{"compound": "H-covered Si(100)-(2×1) at 1 ML (one H per dimer atom)", "system": "reaction Si-H* + HfCl4 → Si-Cl* + HfHCl3 (ligand's swap with surface hydrogen), 1.18 nm² cell", "method": "RPBE//r2SCAN+rVV10", "remark": "not checked against measurements", "ΔE‡ (from the adsorbed state) [eV]": 1.17, "transition state energy with respect to the isolated reactants [eV]": 1.58, "backward barrier from the adsorbed products [eV]": 0.12, "overall barrier height, largest energy difference between any state and a later, higher one, counting desorption [eV]": 1.58}
{"compound": "bare TiN(100) versus amorphous SiO₂ with 4.1 OH per nm²", "system": "initial uptake of WF6 after the inhibitor aniline (100 Pa; a full layer wherever it stays), precursor at 10 Pa", "method": "transition-state theory on r2SCAN+rVV10 (no better than guessing on published processes)", "remark": "this method missed its lab check on sticking probabilities; first steps on ideal surfaces, not a film's selectivity; one patch of a glass that a learned potential made; the slab has a lower form; this approach missed its lab check on selectivity; uptake on TiN(100) is rough", "log₁₀ of the uptake selectivity ratio, TiN(100) over SiO₂, at 250 °C": -7.2, "log₁₀ of the uptake selectivity ratio, TiN(100) over SiO₂, at 400 °C": -5.3, "log₁₀ of the uptake selectivity ratio, TiN(100) over SiO₂, at 550 °C": -4.0}
{"compound": "Cl⁻ production by DEA to gas-phase TaCl₂Br₂ with TaClBr₂ as the neutral fragment", "method": "ωB97M-V//ωB97X-D3(BJ)", "remark": "not checked against measurements; a ground state's spin is unsure", "minimum energy thermochemically required for the reaction at 0 K [eV]": 0.86}
{"compound": "the gas-phase reaction SnHBr3 → SnHBr2 + Br", "method": "a collision-limit estimate on r2SCAN-D4//PBE0-D3(BJ)", "remark": "not checked against measurements", "upper limit of log10 k∞ (k∞ in s⁻¹) at 200 °C": -15.8, "upper limit of log10 k∞ (k∞ in s⁻¹) at 300 °C": -10.0, "upper limit of log10 k∞ (k∞ in s⁻¹) at 400 °C": -5.9}